Simulation summary

H-terminated Ge(100)-(2×1), one H per dimer atom, after substituting F for 1.6 H per nm², reaction H(surface) + 1/2 F2(g) → F(surface) + 1/2 H2(g), cell area 1.28 nm² by r²SCAN+rVV10 (remark: this method missed its lab check on metals) => integral reaction energy at this coverage, averaged from zero coverage -3.20 eV
hydroxylated α-Al2O3(0001) surface (15.3 bridging OH nm⁻²), reaction O-AlMe(OiPr)* + O3 → O-AlMe(OCMe2-OOOH)* (oxidant's insertion; following O-H* + AlMe2(OiPr) → O-AlMe(OiPr)* + CH4; the grafted Al is bonded to one O and one OH of the surface), surface supercell of 1.37 nm² by rev-vdW-DF2//r²SCAN+rVV10 (remark: not checked against measurements; a barrierless path may exist; a higher saddle may lie on the way; a lower path may exist; a spin crossing wasn't calculated; an electron probably moves on adsorption; its electronic state is in doubt; one determinant describes ozone poorly; the surface has already gained unpaired spins) => barrier height referenced to the adsorbed state 0.43 eV
EtCp ligand loss, Al(N(CH3)2)2(EtCp)* → Al(N(CH3)2)2* + EtCp*, on the Al/Ru-terminated RuAl(110) surface by optB88-vdW//rev-vdW-DF2 (remark: the same calculation in rev-vdW-DF2 missed its lab check) => E_TS − E(gas-phase reactant) -3.22 eV
wet-etch step in which aqueous F⁻ breaks the Sn-O bond of the SnO2 cluster model Sn(OH)3-OSn(OH)3, with 6 more explicit water molecules and 1 mol dm⁻³ etchant, entering group attaches to the metal first, not the most favourable route found by ωB97M-V/C-PCM//B3LYP-D4 (remark: this method missed its lab check; rough, as a constrained structure stands in for a saddle; the metal has fewer neighbors than in many solids, so may react far more easily than its film; the metal may hold too few waters; ωB97M-V's barriers on metals are below measured ones; forms with a further bridge, which can be much lower, were left out) => free energy of activation ΔG_act (25 °C, max. rise from reactants or any prior minimum) 62.8 kJ/mol
4H-SiC [P63mc], Mg on Si's site next to vanadium (V, which isn't a vacancy) on Si's site, 4H polytype, charge -2, spin 1/2, on the quasi-cubic site of Si and the quasi-cubic site of Si, about C1 symmetry, nucleus: V with 4 C at 1.85 to 2.01 Å, part of the defect and with the most spin by DFT-HSE06 (remark: transition-metal guests' couplings missed their lab check; the orbital term is left out, and may be large) => ⁵¹V HFC tensor eigenvalue with the smallest absolute value 15.3 MHz, principal ⁵¹V hyperfine coupling constant of intermediate magnitude 28.0 MHz, A(⁵¹V) principal value (largest in magnitude) -254 MHz, isotropic hyperfine coupling of vanadium-51 due to core polarisation -255 MHz
wurtzite gallium(III) nitride [P6_3mc], pair made of the F interstitial and Mg replacing Ga, Cs-symmetric defect, net charge 0 by DFT-r2SCAN => length of the defect's F-N bond 1.502 Å, length of the defect's Mg-F bond 1.861 Å, net μ_spin 0 μ_B
product adduct in the gas-phase ligand-exchange reaction of SiHCl2CH2CH3 with Zn(C2H5)2 to give SiHCl(CH2CH3)2 and Zn(C2H5)Cl, S = 0 by ωB97M-V//ωB97X-D3(BJ) (remark: not checked against measurements) => H(298 K) − ΣH(free reactants, 298 K) -103.4 kJ/mol
perovskite CaTiO3 with 1 Ti for Ca and 1 Ca vacancy in 8 formula units, lowest arrangement found, stress-free, space group Pmm2, pseudocubic axes a ≤ b ≤ c by DFT (LDA) (remark: not checked against measurements; the perovskite cell's tilts and polarity may come from its cation order) => avg. ∠M–X–M (X = anion linking MX₆ octahedra) 149.4 °
V_O near the a-SiO2/1L-MoS2 interface, within a-SiO2, 5.1 Å beyond interface 1, first shell of 2 Si by HSE06+D3(BJ) (remark: one site in one model; a metastable level; not converged with the cell's size; this method missed its lab check; includes rebonding) => mass-weighted structural difference between the equilibrium geometries in charge states +2 and +1 12.4 amu^½ Å
reaction Co(CO)4* → Co(CO)3* + CO* on Al/Co-terminated CoAl(110) precovered with 4.4 CO per nm², A = 0.91 nm² by optB88-vdW//rev-vdW-DF2 (remark: the same calculation in rev-vdW-DF2 missed its lab check on clean surfaces' barriers; an adsorbed state may be short-lived; it may split as it lands; no saddle, as the path falls straight to the products) => maximum energy along the proposed reaction path, relative to the adsorbed reactant 0.14 eV
one Co atom adsorbed on Al(111) containing 25 at.% Co in the topmost layer by DFT-PBEsol (remark: the same calculation in r2SCAN+rVV10 missed its lab check on metal adatoms; a lower site may have been missed; the clean slab's structure differs between functionals; the added element's arrangement is assumed; one such structure, met by chance) => E_ads (free-atom reference) after it has entered or rearranged the surface -7.195 eV
a-InGaZnO4 at a low density of 4.75 g/cm³, Ga atom (neighbours O at 1.83, 1.83 and 1.85 Å; H at 1.62 Å; nearest metal Ga at 2.97 Å; 1.62 Å from the defect) at an O vacancy holding two H (charge 0; as two H on metals; the missing O was bonded to 1 In and 3 Zn; nearest metals Zn at 1.8 Å, In at 1.9 Å, Zn at 2.0 Å, Zn at 3.2 Å and Zn at 3.2 Å) by DFT-r2SCAN (remark: not checked against measurements; a learned potential made the glass; includes a lasting rearrangement of the glass; with the core hole its sign may differ) => Ga 1s binding energy shift in the initial-state approximation, relative to the Ga mean in the pristine film 0.23 eV, defect-induced initial-state shift in the Ga 1s binding energy of the same atom 0.60 eV
monoclinic HfO2 [P21/c], C on O's site next to Mg on Hf's site, charge -1, spin 1/2, on the O site with 3 Hf at a mean 2.08 Å, about C1 symmetry, nucleus: Mg with 6 O at 2.10 to 2.30 Å and 1 C at 2.34 Å, part of the defect, 2.34 Å from the atom with the most spin by r²SCAN on HSE06 geometries (remark: this charge is never the stable one) => ²⁵Mg quadrupolar coupling constant C_Q 4.08 MHz, spin density integrated over the atom's Voronoi cell 0.010 electrons
excess Co atom in non-crystalline AlN, charge state q = -1, electron chemical potential at midgap, average over the cells' most stable sites by DFT-r2SCAN (remark: not checked against measurements; a learned potential made the glass) => solution energy referenced to bulk Co 2.55 eV, dissolution energy with respect to a free Co atom -2.07 eV
orthorhombic rhodium monosilicide [Pnma], unsupported Ø 0.94 nm nanowire with [100] axial orientation, made, 28 atoms/cell, cell formula Rh14Si14 by RPBE on rescaled r²SCAN geometries (remark: this method missed its lab check on elements' work functions; partly reconstructed from the ideal cut) => work function 4.53 eV
bare β-Ga2O3(010), N atom (bonded to O of the surface) of reacted NF3 (split into NO (with O from the slab, with no bond to the surface) and 3 × F (on Ga)), coverage 0.73 per nm² by PBEsol ΔSCF on r²SCAN+rVV10 geometries (remark: its lab check passed, but had no case like this; the surface is metastable, as it has a lower form; other products may be lower; less sure, as electrons probably drifted into a level that the hole pulls down; functionals disagree widely) => N 1s binding energy (referenced to the vacuum level of the adsorbate-free surface, calibrated to one measured line) 409.12 eV
dissociation of adsorbed HCHO into adsorbed CH2 and O on Ir(111) at an EtCp precoverage of 1.9 nm⁻², A = 1.61 nm² by harmonic transition-state theory on rev-vdW-DF2 (remark: this method missed its lab check on clean surfaces' barriers; an adsorbed state may be short-lived) => base-10 logarithm of the per-site reverse rate constant in s⁻¹ at 300 °C and unit coverages 3.0
amorphous oxide of In and Zn in the atomic ratio 5:1, O atom (neighbours In at 2.06 Å (which has 5 O), Zn at 2.07 Å (4 O), In at 2.22 Å (6 O), In at 2.26 Å (5 O); 2.63 Å from the defect) at interstitial H (charge -1; as H on metal; nearest metals In at 1.8 Å, In at 2.3 Å, In at 2.5 Å, In at 3.1 Å and In at 3.1 Å) by DFT-r2SCAN (remark: not checked against measurements; a learned potential made the glass; usually not the lowest form at this charge; includes a lasting rearrangement of the glass; without the cell's charged background, about 0.2 eV higher per unit of positive charge; with the core hole its sign may differ) => O 1s binding energy shift in the initial-state approximation, relative to the O mean in the pristine film -0.06 eV, defect-induced initial-state shift in the O 1s binding energy of the same atom -0.30 eV
polar orthorhombic (Pca21) ZrO2 with Gd on 12.5% of the cation sites and compensating vacancies on 3.12% of the O sites, (001) film at 0% biaxial strain, one quasi-random Zr28Gd4O62 cell by r²SCAN+rVV10 (remark: a more distorted form of the stress-free polar phase is lower) => average AIM (Bader) charge of Gd 2.21 e
TiC [Fm-3m], Ir migration by the interstitial mechanism by DFT-r2SCAN => Bader atomic charge of iridium in the transition-state configuration -0.19 e, m_Ir at the TS 0 μ_B, defect relaxation volume in the saddle-point configuration 24.3 Å^3, closest Ir-C contact in the saddle-point configuration 1.85 Å, closest Ir-Ti contact in the saddle-point configuration 2.27 Å
loss of one Br atom from adsorbed SiH2Br2 to the Mo(321) surface, leaving SiH2Br* and Br* by harmonic transition-state theory on rev-vdW-DF2 (remark: this method missed its lab check on barriers; it probably has a faster way to split; the saddle is mainly another motion than the bond's breaking; further bonds break past the saddle) => log10 of the forward rate constant in s⁻¹ at 200 °C 12.6, log10 of the forward rate constant in s⁻¹ at 300 °C 12.6, log10 of the forward rate constant in s⁻¹ at 400 °C 12.6, base-10 logarithm of the per-site reverse rate constant in s⁻¹ at 300 °C and unit coverages -16.5, log10 of the reaction probability per incident gas molecule at 300 °C 0.0
Ti3SiC2 [P63/mmc], Sb on Ti's site, the lowest of the inequivalent sites by DFT-r2SCAN => Bader charge on Sb 0.87 e, Sb magnetic moment 0 μ_B, trace of the relaxation volume tensor 8.0 Å^3, shortest Sb-C interatomic distance 2.30 Å, shortest Sb-Si interatomic distance 2.87 Å
the gas-phase protolysis Al(CH3)2Cl + CH3C(O)OH → Al(CH3C(O)O)(CH3)2 + HCl by ωB97M-V//ωB97X-D3(BJ) (remark: this method missed its lab check on activation energies) => enthalpic barrier at 298 K from infinitely separated reactants along the singlet reaction path -24.3 kJ/mol
amorphous mixed oxide of indium, gallium and zinc in the atomic proportions 2:1:2, O atom (bonded to 1 In, 1 Ga and 2 Zn; 2.91 Å from the defect) at interstitial H (charge -1; as a hydroxyl; nearest metals Ga at 2.3 Å, Ga at 2.5 Å, Ga at 2.6 Å, Zn at 2.6 Å and In at 2.6 Å) by LAK on r²SCAN geometries (remark: such values missed their lab check; a learned potential made the glass; metals trap two of the electrons, and in HSE06 such forms are almost never as stable as charge +1; includes a lasting rearrangement of the glass; the sign means little, as η is near 1) => ¹⁷O QCC (C_Q) 3.70 MHz